DFT results

At the rev-vdW-DF2 on r²SCAN+rVV10 geometries level, one N2 molecule in hydrogenated amorphous carbon (a-C:H) with 36% H (modelled as C96H54) (remark: not checked against measurements; the glass is a bond-switching model; for the intact gas, which may also react with the glass) shows a barrier to permeation (highest point of the easiest path through the glass, relative to the free gas, median over 5 cells) of 1.87 eV and a barrier to diffusion (highest point of the easiest path through the glass, relative to the lowest site, median over 5 cells) of 1.80 eV.
According to r²SCAN+rVV10, SiMe3(NHSiMe3) adsorbed on bare MgO(100) (molecular adsorption, coverage 0.71 nm⁻²) has a net Bader charge on the adsorbate of -0.09 e and a vacuum level shift on adsorption of -0.28 eV.